Computed values

formula; symmetry; case; theory; remark; magnetic moment [μ_B/atom]
orthorhombic AlCo8Ir4TaTi2; Fmm2; -; DFT-PBEsol; -; 0.2
tetragonal Ga2NiRh3; P4/mmm; -; r2SCAN+rVV10; -; 0.3
CrMn3Te8; R-3m; sheet, 2 layers; r2SCAN+rVV10; -; 1.0
tetragonal Au8V(110) surface; I4/mmm; 12.3 Å thick; DFT-r2SCAN; not the ground state; 0.3
Fe2ZnAl; P4/mmm; -; DFT-PBEsol; -; 1.0
AlNi2Pt6; -; (001)-cut slab, film thickness ~8 Å, plane indexed on the ordered lattice, Pd replacing the outermost Pt atoms; PBEsol+SOC; -; 0.1
tetragonal Cu2Si2U(100) surface; I4/mmm; 7.8 Å thick; DFT-r2SCAN; -; 0.6
MgMnGe; P4/nmm; (100) surface, 7.7 Å film; DFT (LDA); -; 0.8
AgHf; -; (001)-cut slab, thickness of about 13 Å, with substitution of the outermost Hf by Ti; DFT-PBEsol; -; 0.3
WV2O6; P42/mnm; (001) surface, 8.6 Å film; DFT-PBEsol; -; 0.4
FeTaZr2; -; (110)-cut slab, thickness ≈ 9 Å; DFT-HSE06; doubtful; 0.2
orthorhombic B4CrW3(100) surface; Imm2; 4.6 Å thick; DFT-PBEsol; -; 0.1
VNb2TaO8; Imm2; (010) surface, 10.2 Å film; DFT-HSE06; not the ground state; 0.2
orthorhombic Cr2MnO8Te(010) surface; Cmmm; 9.6 Å thick; DFT-PBEsol; not the ground state; 0.6
rhombohedral Fe6Ge4Zr; R-3m; -; optB86b-vdW; not the ground state; 1.2
Rh2NiAl; Fm-3m; -; DFT-PBEsol; -; 0.4
Sc2MnGe2; P4/mbm; (100) surface, 9.8 Å film; HISS; not the ground state; 0.9
CrPdAs; Pnma; -; r2SCAN-L; -; 1.0
cubic AsFe3(111) surface; Pm-3m; 4.1 Å thick; rVV10+SOC; -; 1.6
Ti3Au4; I4/mmm; -; SCAN+rVV10; -; 0.0
tetragonal Fe4MgSn6; I-42m; -; DFT-r2SCAN; -; 0.8
MoZnInF6; P312; (11-20) surface, 8.2 Å film; DFT-r2SCAN; -; 0.3
InNiO3; Pnma; (001) surface, 7.6 Å film; DFT-PBEsol; -; 0.1
orthorhombic Co3Fe3Ni2; Fmmm; -; AM05; -; 1.7
orthorhombic CoPt4Zn3; Fmmm; -; DFT-PBEsol; doubtful: it relaxed to a cell whose proportions differ from the given one's by over 8%; 0.3
orthorhombic Ga6Mn5(001) surface; Immm; 17.7 Å thick; EV93; -; 1.4
tetragonal CuFeSb(100) surface; P4/nmm; 7.7 Å thick; DFT-r2SCAN; -; 1.0
tetragonal CoMgNNi2; P4/mmm; -; vdW-DF2; -; 0.3
tetragonal CoIn2Sc3; P4/mmm; -; DFT-PBEsol; -; 0.0
tetragonal Co4Ir; I4/mmm; -; DFT (LDA); -; 1.1
tetragonal Co3Mn4Ni(110) surface; P4/mmm; 4.0 Å thick; r2SCAN+rVV10; -; 2.9
tetragonal CoNiPt2; I4/mmm; -; DFT-PBEsol; -; 0.8